Simulation summary

ordered Cd0.6Hg0.4S0.6Se0.4 [R3m, #160], biaxially strained by -1.5% in the (0001) plane by PBE → total energy per atom referenced to zero strain 3.347 meV/atom, mean biaxial stress (tension positive) -1.294 GPa
ScAl3O6 [R3, #146], uniaxial [0001] strain of +3.6% by MACE-MPA-0 (machine-learned potential) → total energy per atom referenced to zero strain 10.84 meV/atom, uniaxial stress σ (positive in tension) 10.35 GPa
ordered In0.5Ga0.375Al0.125N [P3m1, #156], biaxially strained by -1% in the (11-20) plane by PBEsol → total energy per atom referenced to zero strain 2.479 meV/atom, mean biaxial stress (tension positive) -2.885 GPa
TiV4Si3 [I4/mcm, #140], biaxially strained by +3% in the (001) plane by SevenNet-0 (machine-learned potential) → total energy per atom referenced to zero strain 22.33 meV/atom, mean biaxial stress (tension positive) 8.328 GPa